Calculations on thermally activated atomic layer deposition of IrSi on the Si termination of IrSi(011) (unit cell with b < a < c) by alternating exposure to [Ir(Me-amd)(CO)2] and then Si2H6 (doses: 10 Pa for 2 s then 100 Pa for 10 s, with 5 s purges, Me-amd: N,N'-dimethylacetamidinate) with a mean-field microkinetic model on rev-vdW-DF2 (worse than guessing on published processes) (remark: this model missed its lab check; growth from the precursor alone may be false; the precursor already loosens a ligand as it lands; the model has no sink for the precursor's carbon, so any that stays limits growth; no growth of IrSi, with solid Si3N4 favoured; that may be false, as this functional puts deposition too far uphill) yield a net number of Ir atoms deposited per unit area per cycle at 100 °C of 0.00 atoms/nm² and a net number of Si atoms deposited per unit area per cycle at 100 °C of 0.00 atoms/nm².
Calculations on thermal ALD of iridium films on Ir(111) from IrCl(CO)3, with HCHO as the second reactant (doses: 10 Pa for 2 s then 100 Pa for 10 s, with 5 s purges) with a mean-field microkinetic model on rev-vdW-DF2 (worse than guessing on published processes) (remark: this model missed its lab check; the model has no sink for the precursor's carbon, so any that stays limits growth; unlimited, CVD-like growth from an endless supply of gas) yield a net number of Ir atoms deposited per unit area per cycle at 300 °C of 46 atoms/nm² and a net number of Ir atoms deposited per unit area per cycle at 400 °C of 2200 atoms/nm².